With derived from HSE06 and from r2SCAN's bands fitted to HSE06's (with spin-orbit coupling), we obtain for AgMg2InS4 (Pmn21) (temperature: 300, bands: hse06, carriers: holes, doping: 19) a calculated fundamental gap including spin–orbit effects of 2.87 eV.